Simulation summary

Compound; Space group; Case; Functional; Remark; Result; measured
L10 PtZn; -; fixed FePt cell; SCAN; -; "density of states within about 0.2 eV of the Fermi energy 0.239 states/eV per atom; average band velocity magnitude at EF 12.15 10⁵ m/s"; -
cubic Ga4N; Pm-3m; fixed Fe4N cell; DFT (PBEsol); -; density of states within about 0.2 eV of the Fermi energy 0.332 states/eV per atom; -
rock-salt zirconium(IV) carbide; Fm-3m; (110) biaxial strain, ε = +1.6%; r2SCAN meta-GGA; -; "density of states within about 0.2 eV of the Fermi energy 0.134 states/eV per atom; E(ε) − E(0) 10.39 meV/atom; mean in-plane stress (negative in compression) 7.843 GPa"; -
rhombohedral GeSb2Te4 (GST-124); R-3m; -; DFT-LDA; doubtful; density of states within about 0.2 eV of the Fermi energy 0.324 states/eV per atom; -
NiAg; P4/mmm; on the lattice of NiCu; DFT (PBE); doubtful; density of states within about 0.2 eV of the Fermi energy 0.914 states/eV per atom; -
monoclinic SnInAu4; C2; +1.6% biaxial (001) strain at constant perpendicular cell length; DFT (PBEsol); -; "density of states within about 0.2 eV of the Fermi energy 0.326 states/eV per atom; E(ε) − E(0) 7.991 meV/atom; mean in-plane stress (negative in compression) 4.111 GPa"; -
TiCo2Al; P4/mmm; -; SCAN; -; "density of states within about 0.2 eV of the Fermi energy 0.710 states/eV per atom; average band velocity magnitude at EF 2.815 10⁵ m/s"; -
zinc-blende iron mononitride; F-43m; (001) biaxial strain, ε = +1%; AM05; -; "density of states within about 0.2 eV of the Fermi energy 0.688 states/eV per atom; average band velocity magnitude at EF 3.523 10⁵ m/s"; -
LaTbTe6; -; atomically thin sheet, biaxially strained in plane by +0.8%; DFT (PBEsol); -; "density of states within about 0.2 eV of the Fermi energy 0.965 states/eV per atom; spin polarisation in the vicinity of the Fermi level -71.97 %; maximum site-projected spin moment 5.874 μ_B; E(ε) − E(0) 1.862 meV/atom; mean in-plane stress (σxx + σyy)/2 (negative in compression) 1.478 N/m"; -
NbSbI; P-6m2; -; LDA (VWN); -; density of states within about 0.2 eV of the Fermi energy 0.615 states/eV per atom; -
L12 Ni3Fe; Pm-3m; -; DFT-LDA; -; "density of states within about 0.2 eV of the Fermi energy 0.821 states/eV per atom; spin polarisation in the vicinity of the Fermi level -60.46 %; maximum site-projected spin moment 2.817 μ_B"; ordered moment 2.97 μB (Cu3Au type, for Fe, ordered, neutron diffraction)
cubic Zn2ScAu; Fm-3m; -; r2SCAN meta-GGA; -; "density of states within about 0.2 eV of the Fermi energy 0.288 states/eV per atom; average band velocity magnitude at EF 6.922 10⁵ m/s"; -
tetragonal AlCuPt2; P4/mmm; -1.5% uniaxial deformation along [110]; DFT (PBE); -; "density of states within about 0.2 eV of the Fermi energy 0.206 states/eV per atom; average band velocity magnitude at EF 5.652 10⁵ m/s; E(ε) − E(0) 2.438 meV/atom; longitudinal stress in uniaxial tension (+) or compression (−) -3.693 GPa"; -
orthorhombic W2Ta; Fmmm; -; DFT (PBEsol); -; "density of states within about 0.2 eV of the Fermi energy 0.442 states/eV per atom; average band velocity magnitude at EF 7.942 10⁵ m/s"; -
tetragonal AlCuNiRu; P4mm; -2% uniaxial deformation along [001]; DFT (PBE); -; "density of states within about 0.2 eV of the Fermi energy 0.984 states/eV per atom; average band velocity magnitude at EF 2.596 10⁵ m/s"; -
VBGe2; R3m; -; DFT (PBE); -; "density of states within about 0.2 eV of the Fermi energy 0.423 states/eV per atom; average band velocity magnitude at EF 5.158 10⁵ m/s"; -
trigonal Ga2InPSb2; P3m1; -; PBE+D3(BJ); -; density of states within about 0.2 eV of the Fermi energy 0.086 states/eV per atom; -
cubic NiRhMnGe; F-43m; fixed MnRhNiSn cell; DFT (PBE); -; "density of states within about 0.2 eV of the Fermi energy 0.919 states/eV per atom; average band velocity magnitude at EF 3.252 10⁵ m/s; spin polarisation in the vicinity of the Fermi level -35.32 %; maximum site-projected spin moment 3.624 μ_B"; -
rhombohedral AlCu6Ir; R-3m; (0001) biaxial strain, ε = -2%; r2SCAN meta-GGA; -; "density of states within about 0.2 eV of the Fermi energy 0.481 states/eV per atom; E(ε) − E(0) 11.26 meV/atom; mean in-plane stress (negative in compression) -7.143 GPa"; -
tetragonal Cu2Mg; I4/mmm; +3% uniaxial deformation along [100]; r²SCAN+rVV10; -; "density of states within about 0.2 eV of the Fermi energy 0.305 states/eV per atom; average band velocity magnitude at EF 10.90 10⁵ m/s"; -
orthorhombic NbTa3C4; Cmmm; -1% uniaxial deformation along [010]; revTPSS; -; density of states within about 0.2 eV of the Fermi energy 0.329 states/eV per atom; -
Pt3Ni3GeSi2; I-4m2; +0.75% biaxial strain in the (001) plane; r2SCAN meta-GGA; -; density of states within about 0.2 eV of the Fermi energy 0.319 states/eV per atom; -
hexagonal SiPb; P63/mmc; -; revPBE; -; density of states within about 0.2 eV of the Fermi energy 0.561 states/eV per atom; -
MoTaW2; P4/mmm; -; MS2; -; "density of states within about 0.2 eV of the Fermi energy 0.365 states/eV per atom; average band velocity magnitude at EF 8.049 10⁵ m/s"; -
RbMoRuAs2; I-4m2; -; DFT (PBEsol); -; density of states within about 0.2 eV of the Fermi energy 0.602 states/eV per atom; -
ReMoS4; -; atomically thin sheet, biaxially strained in plane by +2%; PBE+SOC; -; density of states within about 0.2 eV of the Fermi energy 0.577 states/eV per atom; -
tetragonal molybdenum monoboride; -; (100) biaxial strain, ε = +1%; r2SCAN meta-GGA; -; "density of states within about 0.2 eV of the Fermi energy 0.324 states/eV per atom; E(ε) − E(0) 4.038 meV/atom; mean in-plane stress (negative in compression) 6.281 GPa"; -
tetragonal NbLiSe3; P4mm; -; r²SCAN+rVV10; doubtful; density of states within about 0.2 eV of the Fermi energy 0.117 states/eV per atom; -
Pb5Ge3Si2; Cm; -; DFT (PBE); -; density of states within about 0.2 eV of the Fermi energy 0.168 states/eV per atom; -
GaAl3; C2/m; +3% biaxial strain in the (001) plane; rev-vdW-DF2; -; density of states within about 0.2 eV of the Fermi energy 0.401 states/eV per atom; -
orthorhombic FeCo; Cmmm; -1% uniaxial deformation along [001]; DFT (PBE); -; "density of states within about 0.2 eV of the Fermi energy 0.862 states/eV per atom; average band velocity magnitude at EF 3.603 10⁵ m/s; spin polarisation in the vicinity of the Fermi level -61.62 %; maximum site-projected spin moment 2.531 μ_B"; unstrained Fe0.5Co0.5 (B2, Pm-3m): ordered moment 3 μB (for Fe, ordered alloy, approximate value, polarised neutron diffraction)
tetragonal VTaS5; I4mm; at 4.5 GPa; DFT (PBE); -; density of states within about 0.2 eV of the Fermi energy 0.519 states/eV per atom; -